K3Tl3As2 (potassium thallium arsenide) (R32, No. 155) | r²SCAN+rVV10 | volume 37.1 Å³/atom
Sn3SeS2 (Pnma, No. 62) | r2SCAN | volume 26.5 Å³/atom
KTaO3 (Pm-3m) | r2SCAN | electronic permittivity by r2SCAN 4.91 [experiment: electronic permittivity 4.592]
Li2HgBr4 (lithium mercury bromide) (I-42m, No. 121) | PBEsol, for one domain at 0 K | size of the longitudinal piezoelectric coefficient d along c 0.0 pC/N
LiSrBi intermetallic (Pnma, No. 62) | r²SCAN+rVV10 | lowest optical vibration at Γ 51 cm⁻¹ | highest vibration at Γ, with the longitudinal shift 332 cm⁻¹
Hf2RuPtAs2 (P-4m2) | PBE | formation energy -0.79 eV/atom
Li3Ag3H2 (lithium silver hydride) (R-3m, No. 166) | r²SCAN, from the optical spectrum | plasma energy of the free electrons 6.01 eV
RbBiO2 (rubidium bismuth oxide) (R-3m, No. 166) | DD-r²SCANH with spin-orbit coupling | theoretical band gap 1.89 eV
Rb2CdSnTe4 (rubidium cadmium tin telluride) (I-42m, No. 121) | HSE06 | theoretical band gap 1.51 eV
CuIn6 intermetallic (P4/mmm, No. 123) | r2SCAN | magnetic moment 0.00 μB/atom
FeB-type ThSi | r2SCAN | density 8.86 g/cm³ | energy above competing phases -29 meV/atom | cohesive energy 6.02 eV/atom | states at Fermi level 0.55 per eV per atom [experiment: density 9.08 g/cm³ (FeB type, x-ray)]
LiUNbO6 (lithium uranium niobium oxide) (P2_1/c, No. 14) | r2SCAN | theoretical least direct gap 2.33 eV